{"formula": "Ge", "case": "nearest-neighbor S_Ge–C_Ge pair, at the measured lattice, charge +1, C3v symmetry, atom: the defect's S, with 3 Ge as neighbours", "xc": "r²SCAN", "maximum eigenvalue of the atom's 3×3 on-site Hessian block (all other atoms frozen) [eV/Å²]": 7.39, "intermediate principal value of the onsite force-constant tensor Φii (all other atoms clamped) [eV/Å²]": 7.38, "on-site force constant along the softest direction (all other atoms fixed) [eV/Å²]": 4.40}